DFT results

pristine Mo(110), surface Mo atom (bonded to 10 Mo, and to 2 C of the adsorbate; level with the adsorbate-free surface's top heavy atom; one of 2 alike) beside intact adsorbed HfCp(NMe2)3, coverage 0.89 per nm² / r2SCAN+rVV10 (remark: partly dissociated, with a bond stretched by over 18%) / shortest Mo–Mo bond: 2.63 angstrom / longest Mo–Mo bond: 3.18 angstrom / length of the shortest molybdenum–carbon bond to the adsorbate: 2.30 angstrom / longest Mo–C bond length to the adsorbate: 2.31 angstrom